DFT results

Q: What does HSE06 give for a (001) slab of Sc$_2$N (thickness ≈ 7 Å, Al substituted for the outermost Sc)?
A: The density of states within about 0.2 eV of the Fermi energy is 0.176 states/eV per atom.

Task: estimate the MS-PBEl result for CaMgSb in I4/mmm.
Answer: density of states within about 0.2 eV of the Fermi energy 0.223 states/eV per atom